Simulation summary

We ran GGA-PBE on Ba2TiSnO6 (Fm-3m, cubic) and found that its density is 6.468 g/cm3, its mean NN distance is 2.187 Å, its lattice constant a is 8.202 Å and its mean distance between the barium site and the 3 closest atoms is 2.900 Å.
When NaHgP (P63mc, hexagonal) is calculated with PET-MAD-S 1.6 (machine-learned potential), the formation energy is -0.2 eV/atom.
When BiSbSe2 (P3m1, trigonal) is calculated with DFT-LDA, the volume per atom is 27 Å³ per atom.
We ran GGA-PBEsol on Li4AuCuSb2 (R3m, rhombohedral) (+3% biaxial strain in the (0001) plane, other dimensions held) and found that its elastic strain energy is 13.06 meV atom⁻¹ and its avg. in-plane stress (+ = tension) is 3.991 GPa.
When LiBaTiNbO6 (F-43m, cubic) is calculated with WC, the electron band mass is 0.47 m_0.
When 2H-WSe2 (P63/mmc) (+2.4% biaxial strain in the (0001) plane, other dimensions held) is calculated with GFN1-xTB (tight binding), the calculated band gap is 1.3 eV. In the lab, unstrained WSe2 (P63/mmc) shows a band gap of 1.2 eV (indirect).
When ordered Cd0.75Zn0.25S (P3m1, trigonal) (-1.2% biaxial strain in the (0001) plane) is calculated with DFT-LDA, the volume per atom is 22 Å³ per atom.
When cubic Cs3Sb (Fm-3m, cubic) (-1% uniaxial strain along [110]) is calculated with PET-OMat-S (machine-learned potential), the volume per atom is 51 Å³ per atom.
We ran PBE+D3(BJ) on TaW2MoS8 (P3m1, trigonal) and found that its lattice constant a is 3.190 Å, its lattice parameter c is 24.09 Å, its density is 7.049 g/cm3 and its mean NN distance is 2.420 Å.
When Dy2CrC2 (P42/mnm, tetragonal) is calculated with GGA-PBE, the formation energy is -0.2 eV/atom.
When Ta5NbC3N3 (Imm2, orthorhombic) is calculated with PET-OMat-S (machine-learned potential) (remark: without LO-TO splitting), the ω_max(Γ) is 757 cm-1.
We ran GGA-PBE on Pt4B3 (C2/c) (on the lattice of Ni4B3) and found that its calculated band gap is 0.0 eV.
We ran GGA-PBEsol on a sheet of NbSeI2 (-2.4% biaxial strain in its plane) and found that its ionisation energy is 5.1 eV.
When ordered Sn0.75Ge0.25O2 (I-42m, tetragonal) (at 5 GPa) is calculated with GGA-PBEsol, the lattice constant a is 4.923 Å, the lattice parameter c is 10.49 Å, the density is 7.275 g/cm3, the mean NN distance is 1.929 Å, the smallest first-neighbour distance of tin is 2.010 Å and the longest Sn–neighbour distance in the first coordination sphere is 2.184 Å.
When Sr2TiNbO6 (P4/mmm, tetragonal) (-1.6% biaxial strain in the (110) plane) is calculated with WC, the volume per atom is 12 Å³ per atom.
We ran r²SCAN on ordered Al0.5In0.5As (P-3m1, trigonal) and found that its N(E) within ~0.2 eV of EF is 0.442 states/eV per atom.
We ran SevenNet-0 (machine-learned potential) on KBa4Sb3O (I4/mcm, tetragonal) and found that its volume per atom is 37 Å³ per atom.
When Hf2InS3 (P-3m1, trigonal) is calculated with PET-OMat-S (machine-learned potential), the stiffness matrix element C11 is 108.1 GPa, the stiffness matrix element C12 is 37.59 GPa, the stiffness matrix element C13 is 15.39 GPa, the stiffness matrix element C33 is 35.76 GPa and the stiffness matrix element C44 is -7.03 GPa.
We ran revPBE on AlInB2Sb4 (P-4m2, tetragonal) (+2% biaxial strain in the (110) plane) and found that its N(E) within ~0.4 eV of EF is 0.123 states/eV per atom.
When Cs2AuInBr6 (Fm-3m, cubic) (on the lattice of Cs2AgInBr6) is calculated with HSE06+D3(BJ), the calculated band gap is 0.0 eV.
We ran GGA-PBEsol on TiPt3Si4 (Pm) and found that its volume per atom is 15 Å³ per atom.
We ran GGA-PBE on Sc2AlGaAs4 (P4/mmm, tetragonal) and found that its density is 4.950 g/cm3, its mean NN distance is 2.689 Å, its lattice constant a is 3.814 Å, its lattice parameter c is 11.21 Å and its mean distance between the arsenic site and the 6 closest atoms is 2.733 Å.
We ran DFT-LDA on SnCdS2 (P-6m2, hexagonal) (remark: doubtful: it includes the strain energy of another functional's geometry) and found that its formation energy is -0.3 eV/atom.
We ran HSE on SiC (Iba2, orthorhombic) and found that its calculated band gap is 1.5 eV. In the lab, SiC (6H, P63mc) shows a band gap of 3.0 eV (indirect).